First-principles data

formula & system & functional & remark & s-projected atomic spin population (PAW sphere) [electrons] & atomic p spin population (PAW sphere) [electrons] & net spin of d character in the atom's projector augmented-wave sphere [electrons] \\
\hline
a-InGaZnO$_4$ (cooling rate 3 K/ps) & Ga atom (neighbours O at 1.78, 1.80 and 1.81 Å; nearest metal Ga at 2.58 Å; 1.83 Å from the defect) at an O vacancy (charge +1; the missing O was bonded to 3 Ga; nearest metals Ga at 1.8 Å, Ga at 2.0 Å, Ga at 2.4 Å, Ga at 2.8 Å and Zn at 3.4 Å) & r2SCAN meta-GGA & a learned potential made the glass; this form is never the stable one in HSE06 & 0.009 & 0.052 & 0.027 \\